Simulation summary

1. bare monoclinic HfO$_2$($\bar{1}$11) slab, one impact of a neutral 50 eV Ne atom, θ = 0° from the surface normal, impact parameter b = 0.80 Å (O, depth 1.2 Å) and 1.59 Å (Hf, depth 1.2 Å), T$_{slab}$ = 0 K, depth = 0 at the topmost host atom, negative above: r2SCAN molecular dynamics (remark: one trajectory, not a mean) potential energy change at 16.7 fs 15.54 eV, potential energy change at 22.2 fs 13.38 eV, potential energy change at 93.9 fs 26.33 eV, potential energy change at 212.1 fs 24.29 eV, potential energy change at 327.9 fs 22.16 eV, potential energy change at 513.9 fs 14.96 eV
2. clean (110) surface of molybdenum, one impact of a neutral 50 eV Ar atom, polar angle of incidence 55°, impact parameters of 1.28 Å and 1.59 Å with respect to two first-layer Mo atoms, surface temperature 0 K, depth counted downward from the top host atom: r2SCAN molecular dynamics (remark: one trajectory, not a mean) potential energy change at 26 fs 2.36 eV, potential energy change at 30.4 fs 9.29 eV, potential energy change at 33.3 fs 12.45 eV, potential energy change at 44.8 fs 5.29 eV, potential energy change at 63.6 fs 5.32 eV, potential energy change at 86.5 fs 4.68 eV
3. Cl-passivated 2×1 Si(100) surface with each dimer atom capped by a single Cl, one impact of a neutral 50 eV Kr atom, perpendicular incidence, path 1.91 Å from one Si lying 1.2 Å below the top and 0.14 Å from a second Si lying 2.5 Å below the top, slab temperature 0 K, depths referenced to the highest host atom, positive downward: r2SCAN molecular dynamics (remark: one trajectory, not a mean) potential energy change at 796.2 fs 12.55 eV